Simulation summary

Q: What does PBEsol ΔSCF on r2SCAN+rVV10 geometries give for a C atom (in CH3; bonded to 3 H, and to Si of the surface) of reacted AlMe3 (split into C2H6Al (on O) and CH3 (on Si)) on dried amorphous SiO2 substrate with exposed, strained silicon sites and 1.4 × 10¹⁴ free OH groups per cm² (coverage 0.69 per nm²) (remark: its lab check passed, but had no case like this; one small patch, and a learned potential made the glass; the surface is metastable, as it has a lower form; other products may be lower)?
A: The C 1s BE (vs. E_vac of the adsorbate-free surface, one-point calibration to experiment) is 290.46 eV.